Calculated properties

When the aqueous cleavage of the Si-O bond of Si(OH)2-O in the ring Si(OH)2O(SiH2O) (a cluster model of strained SiO2) by H2PO4⁻ (3 further explicit waters, etchant at 1 mol/L, associative path) is calculated with ωB97M-V/SMD//B3LYP-D4 (remark: this method missed its lab check; the change with temperature is unreliable), the effective activation Gibbs energy at 80 °C (maximum rise above the lowest preceding minimum, reactants included) is 15.4 kJ mol⁻¹, the log10 of the reaction rate per bond in 1/s from the Eyring equation at 80 °C with 1 M etchant is 10.6, the effective activation Gibbs energy at 160 °C (maximum rise above the lowest preceding minimum, reactants included) is 30.6 kJ mol⁻¹ and the log10 of the reaction rate per bond in 1/s from the Eyring equation at 160 °C with 1 M etchant is 9.3.

When the reaction of H2PO4⁻ with the cyclic Si(OH)2O(SiH2O)2 cluster in water (strained SiO2 model, breaking the Si–O bond of Si(OH)2-O) (associative attack at 1 molar etchant, with 3 more water molecules included explicitly) is calculated with ωB97M-V/SMD//B3LYP-D4 (remark: this method missed its lab check; the change with temperature is unreliable), the effective activation Gibbs energy at 80 °C (maximum rise above the lowest preceding minimum, reactants included) is 71.1 kJ mol⁻¹, the log10 of the reaction rate per bond in 1/s from the Eyring equation at 80 °C with 1 M etchant is 2.4, the effective activation Gibbs energy at 160 °C (maximum rise above the lowest preceding minimum, reactants included) is 87.9 kJ mol⁻¹ and the log10 of the reaction rate per bond in 1/s from the Eyring equation at 160 °C with 1 M etchant is 2.4.